First-principles data

Formula  Symmetry  Case  Functional  Remark  Result
gas-phase reaction ZrCp(OH)3 → ZrCp(OH)2 + OH  -  -  a collision-limit estimate on ωB97M(2)//PBE0-D3(BJ)  not checked against measurements  log10 of an upper bound on the high-pressure rate constant in s⁻¹ (200 °C) -37.8; log10 of an upper bound on the high-pressure rate constant in s⁻¹ (300 °C) -28.5; log10 of an upper bound on the high-pressure rate constant in s⁻¹ (400 °C) -21.9
O at an interstitial site in amorphous In-Ga-Zn oxide (In:Ga:Zn = 3:1:2 at. ratio)  -  at a site where it rests at charge 0 as a peroxide ion, with O bonded to Ga at 1.86 Å, In at 2.27 Å, and O bonded to Zn at 2.02 Å, In at 2.32 Å, Fermi level at the conduction band minimum, against ½O2  HSE06 (relaxed in HSE06)  a learned potential made the glass; not checked against measurements, and a related check on crystals missed; one site in one model  formation energy (charge 0) 0.71 eV; formation energy (charge -1) 0.66 eV; formation energy (charge -2) -0.31 eV
isolated Na⁰–In⁰ atom pair  -  for the lowest-energy unrestricted determinant found  scalar-relativistic r2SCAN  -  net number of unpaired spins (0.5 Å apart) 0.00; net number of unpaired spins (0.6 Å apart) 0.00; net number of unpaired spins (0.7 Å apart) 0.00; net number of unpaired spins (0.8 Å apart) 0.00; net number of unpaired spins (0.9 Å apart) 4; net number of unpaired spins (1 Å apart) 2
HfN  Fm-3m  vacancy-mediated migration of Ni, substitutional on the N site, paired with V_N  PBEsol on r2SCAN geometries  the same calculation in r2SCAN missed its lab check  activation energy of diffusion at a fixed vacancy concentration 2.96 eV
polar orthorhombic (Pca21) HfO2 with Tm on 12.5% of the cation sites and compensating vacancies on 3.12% of the O sites  -  stress-free, one quasi-random Hf28Tm4O62 cell  HSE06  not checked against measurements; 4f levels left out  theoretical band gap (counting any defect levels) 5.44 eV
bare TiN(100) surface  -  tricarbonyl(trimethylenemethane)ruthenium adsorbed on a full inhibitor layer of 1-hexyne (bound by BuCCH → C6H9* + ½ H2; 5.6 per nm²), 1.78 nm² supercell  rev-vdW-DF2//r2SCAN+rVV10  not checked against measurements; its electronic state is in doubt  molecular adsorption energy (negative if bound) -0.35 eV
TDMAH adsorbed on clean Al(111)  -  not dissociated, surface concentration 0.91E14 cm-2  r2SCAN+rVV10  some Bader basins are ill defined  net Bader charge on the adsorbate -0.59 e
SiO2 on Si(110)  -  Si atom (bonded to 4 O at 1.59 to 1.62 Å; 3.4 Å from the defect's centre; 2.4 Å into the amorphous SiO2 from the interface) at interstitial H (charge -1; 0.1 Å into the Si from the interface) in a stack  r2SCAN ΔSCF on HSE06 geometries  atoms' shifts narrowly missed their lab check; one small model of the interface; the frozen core made Si's shifts 12% too large in test molecules; includes this model's interface dipole  core-level Si 2p binding-energy shift (relative to the mean line inside the Si without the defect) 2.83 eV
IrAl  Pm-3m  free-standing 0.96 nm diameter [100] nanowire, 16 atoms per repeat, as Al8Ir8, 300 K, current along the wire, by projection on atomic spheres  r2SCAN  -  share of the ballistic conductance (on the undercoordinated atoms) 79.0 %
amorphous Si3N4 with 4.3 NH2 and 4.3 NH per nm²  -  reaction N-H* + HfCl4 → N-HfCl3* + HCl (first ligand exchange), 1.16 nm² surface cell  r2SCAN+rVV10  one patch of a glass that a learned potential made  zero-point correction to the activation barrier (from the adsorbed state) -0.13 eV; zero-point correction to the transition-state energy (relative to the separated reactants) -0.07 eV; zero-point correction to the adsorption energy before reaction 0.06 eV
the reaction SiCl3I* → SiCl2I* + Cl* on Si-terminated C54-TiSi2(111)  -  -  optB88-vdW//rev-vdW-DF2  the same calculation in rev-vdW-DF2 missed its lab check  activation barrier from the adsorbed reactant 0.54 eV; energy of the transition state relative to the gas-phase reactant -0.04 eV
cleavage of the Ga–N bond by aqueous H2PO4⁻ in the Ga(OH)2(H2O)-NHGa(OH)2(H2O) cluster model of GaN  -  explicit solvation by 3 further H2O, 1 mol dm⁻³ etchant, mechanism in which the metal first coordinates the new ligand  LC-ωPBE-D3(BJ)/SMD//B3LYP-D4  this method missed its lab check; includes the metal's uptake of water; the metal may hold too few waters; forms with a further bridge, which can be much lower, were left out  Gibbs energy of the reactant complex relative to the separated reactants (25 °C) -19.5 kJ/mol; Gibbs energy of the first transition state relative to the separated reactants (Ga-O forms, 25 °C) 7.2 kJ/mol; Gibbs energy of the intermediate relative to the separated reactants (with the bond whole and a new group other than water on the metal, 25 °C) -42.7 kJ/mol; Gibbs energy of the second transition state relative to the separated reactants (Ga-N breaks, 25 °C) 21.2 kJ/mol; Gibbs energy of the product complex relative to the separated reactants (25 °C) -42.6 kJ/mol
bare RuAl(110) surface  -  C atom (in C14H17Ru; bonded to H, 2 C and Ru, and to Ru of the surface) of reacted Ru(EtCp)2 (split into C14H17Ru (on Al and Ru) and H (on Ru)), adsorption density 1.00 nm⁻²  r2SCAN+rVV10  other products may be lower  bond length C-H 1.12 Å; shortest bond length C-C 1.43 Å; longest bond length C-C 1.46 Å; bond length C-Ru 2.23 Å; bond length C-Ru (to the surface) 2.29 Å; height above the adsorbate-free surface's top heavy atom 2.2 Å
4H-SiC  -  Ge-vacancy pair (Ge_Si–V_C), 4H polytype, charge -1, spin 1/2, on the hexagonal site of C and the hexagonal site of Si, about C1 symmetry, nucleus: Si with 3 C at 1.88 to 1.91 Å, with the most spin  r2SCAN on HSE06 geometries  -  net spin on the atom (in its Voronoi cell) 0.369 electrons
glassy La2Si2O7  -  reaction La-O + H2O → La-OH + H-O of one molecule with one La-O bond, single reaction site picked for a low TS: breaking bond 2.16 Å, first shell of attacked La 6 O, first shell of leaving O 3 La, angles to the bond at leaving atom 127° and 138°  PBE0-D3(BJ) on r2SCAN+rVV10 geometries  barely checked against measurements; a learned potential made the glass; other bonds change too; probably about 0.2 eV too low, to judge by coupled cluster on molecules; the search is unsure in glasses with a metal; the attacked bond doesn't fully break; a higher saddle may lie on the way  activation barrier (from the molecule's lowest state beside the bond) 0.68 eV
F at the Σ11(332)[1-10] STGB in bcc Mo  -  interstitial impurity, 1.07 impurity atoms per nm²  r2SCAN + Landauer transport  this method missed its lab check on pure metals' clean boundaries; may not be converged  specific resistance added to the clean boundary's 0.017 fΩ m²; specific resistance 0.931 fΩ m²; mean electron reflection probability 52.8 %; Landauer conductance per area 0.5677 ×10¹⁵ S/m²
electron-induced cleavage of a free CrO2Cl(NH2) molecule into neutral CrO2Cl, the NH2⁺ fragment ion and 2 outgoing electrons  -  -  r2SCAN-D4//ωB97X-D3(BJ)  not checked against measurements; the double hybrid and the other functionals disagree  thermochemical threshold energy at 0 K 14.24 eV
amorphous SiO2 surface bearing 4.1 OH groups per nm²  -  reaction hexyne → C6H10(HO)* (in which the surface's Si-O bond parts, with what it took from the surface in brackets; hexyne = 3-hexyne), 1.45 nm² supercell  rev-vdW-DF2//r2SCAN+rVV10  r2SCAN+rVV10 missed its lab check on barriers; one patch of a glass that a learned potential made; the slab has a lower form  activation barrier (from the adsorbed state) 1.96 eV; transition-state energy (relative to the separated reactants) 1.14 eV
2H-WSe2:As (P63/mmc, [As] = 3.2×10²⁰ cm⁻³, 1% of Se sites)  -  bulk layered structure, periodically repeated neutral impurities, r2SCAN+rVV10 lattice of the pure host, spin-orbit coupling not included  TASK on r2SCAN+rVV10 geometries  not checked against measurements  band velocity relative to the undoped band's (corrected for the array's band folding, at the Fermi surface) 0.96; spectral weight kept by the unfolded band (at the Fermi surface) 81 %; share of the band on As (at the Fermi surface) 3.2 %; share of the band on the replaced atom before doping (at the Fermi surface) 0.3 %
the gas-phase reaction In(mmp) → In + mmp  -  mmp: 1-methoxy-2-methyl-2-propoxo  a collision-limit estimate on PBE0-D3(BJ)  not checked against measurements; spin-orbit coupling is treated only roughly  log10 of an upper bound on the high-pressure rate constant in s⁻¹ (200 °C) -21.6; log10 of an upper bound on the high-pressure rate constant in s⁻¹ (300 °C) -14.9; log10 of an upper bound on the high-pressure rate constant in s⁻¹ (400 °C) -10.2
aqueous half-reaction [Ce(C4H4O6)(H2O)6]²⁺ + e⁻ ⇌ [Ce(C4H4O6)(H2O)6]⁺  -  ligand, in any protonation state: L-tartrate  ωB97M-V/C-PCM//B3LYP-D4 with no outer waters and a literature proton hydration energy  the same calculation in ωB97M-V/SMD missed its lab check  standard reduction potential vs SHE 2.34 V
aqueous cleavage of the Si-O bond of Si(CH3)3-OSi(OH)3 (a cluster model of a silylated oxide or low-k film) by NH3  -  adduct-free direct pathway, 1 M etchant, 3 added explicit waters  ωB97M-V/C-PCM//B3LYP-D4  this method missed its lab check; the change with temperature is unreliable  log10 of the Eyring rate per bond in s⁻¹ (80 °C, 1 mol/L of etchant) -7.2
gas-phase DEA reaction SiClI + e⁻ → SiI⁻ + Cl  -  -  CCSD(T)//ωB97X-D3(BJ)  not checked against measurements  thermochemical threshold energy at 0 K 2.72 eV
the reaction Mo(NH)Cl4* + H* → Mo(NH)Cl3* + HCl* on Mo/N-terminated β-Mo2N(001)  -  -  r2SCAN+rVV10//rev-vdW-DF2  the same calculation in rev-vdW-DF2 missed its lab check; close to its periodic image, so may depend on the cell's size; only an estimate, as no saddle converged  activation barrier from the separately adsorbed reactants 3.16 eV